Computed values

## hexagonal calcium hydroxide chloride (Ca(OH)Cl) (space group P6₃mc, hexagonal), v_Cl center
DFT-HSE06 results
remark: further charges may be stable
transition level above valence band (+1/0): 5.30 eV
transition level below conduction band (+1/0): 1.59 eV
transition level above valence band (0/-1): 6.18 eV
transition level below conduction band (0/-1): 0.71 eV

## Na2Ca3B5O8(SO4)2(OH)2Cl (space group C2/c), F on O's site, site 8f at 0.15 0.14 0.27
DFT-HSE06 results
transition level above valence band (+1/-1): 5.23 eV
transition level below conduction band (+1/-1): 2.28 eV